Simulation summary

ordered Ti3In0.5Ga0.5 (Pm-3) by r²SCAN => mean Bader charge (Ti) 0.58 e, mean Bader charge (In) -1.75 e, mean Bader charge (Ga) -1.75 e
Eu4NaS5 (I4/m) by r2SCAN+rVV10 => mean Bader charge (Na) 0.86 e, mean Bader charge (Eu) 1.58 e, mean Bader charge (S) -1.44 e
C2H2KN9 (P21/c) by r2SCAN+rVV10 => mean Bader charge (K) 0.87 e, mean Bader charge (C) 1.61 e, mean Bader charge (N) -0.57 e, mean Bader charge (H) 0.51 e
PbB12H12 (P31c) by r²SCAN => mean Bader charge (Pb) 1.41 e, mean Bader charge (B) 0.50 e, mean Bader charge (H) -0.62 e
AuCuK2I6 (I4/mmm) by r2SCAN+rVV10 => mean Bader charge (K) 0.89 e, mean Bader charge (Cu) 0.43 e, mean Bader charge (Au) 0.11 e, mean Bader charge (I) -0.39 e
URb2B2O7 (C2/c) by r²SCAN => mean Bader charge (Rb) 0.89 e, mean Bader charge (U) 3.07 e, mean Bader charge (B) 2.41 e, mean Bader charge (O) -1.38 e
Th2CeO6 (P-3m1) by r²SCAN => mean Bader charge (Ce) 2.40 e, mean Bader charge (Th) 2.77 e, mean Bader charge (O) -1.32 e
C8H8Br2O6 (P21/c) by r2SCAN+rVV10 => mean Bader charge (C) 0.42 e, mean Bader charge (H) 0.51 e, mean Bader charge (O) -1.24 e, mean Bader charge (Br) -0.03 e